First-principles data

compound; system; theory; remark; result
the 180° domain wall on (010) in polar orthorhombic (Pca21) HfO2; with the tetragonal pattern kept and the polar layers in register, at +2% biaxial strain across the polar axis; PBEsol; not checked against measurements; "σDW 246.8 mJ/m²; energy barrier for collective wall migration by one step (O remains in its cation tetrahedron) 161.1 mJ/m²; polarization step across the wall, oxygen staying in its cation tetrahedron 94.2 μC cm⁻²"
bare W(110); "reaction Hf(NMe2)4 → C8H23HfN4* + H* (by C-H scission; Hf(NMe2)4 = tetrakis(dimethylamido)hafnium) at a full inhibitor layer of p-toluidine (bound by toluidine → C7H8N* + ½ H2; 2.0 per nm²), 1.48 nm² cell"; r2SCAN+rVV10; "not checked against measurements; the inhibitors move aside, over an unknown barrier"; E(adsorbed products) − E(separated reactants) 0.24 eV
the product complex of the gas-phase reaction Si(CH3)3(N(CH3)2) + B(OH)(OSiH3)2 → Si(CH3)3(OB(OSiH3)2) + HN(CH3)2; "singlet; second reactant: a molecular model of boron's hydroxyl; surface modeled: silica"; ωB97M-V//ωB97X-D3(BJ); not checked against measurements; enthalpy relative to the separated reactants at 298 K -119.5 kJ mol⁻¹
the Σ7 (321)[-111] symmetric tilt grain boundary in bcc Mo; -; r2SCAN; -; site-to-nucleus distance of the largest interstitial site 2.08 Å